At the r2SCAN + spin-orbit coupling level, conduction-band electrons in FO3SeY (P21/c, #14) shows a Seebeck coefficient at 900 K and a carrier concentration of 1e+18 cm⁻³ of -770 uV/K, a Seebeck coefficient at 900 K and a carrier concentration of 1e+19 cm⁻³ of -572 uV/K, a Seebeck coefficient at 900 K and a carrier concentration of 1e+20 cm⁻³ of -374 uV/K and a Seebeck coefficient at 900 K and a carrier concentration of 1e+21 cm⁻³ of -182 uV/K.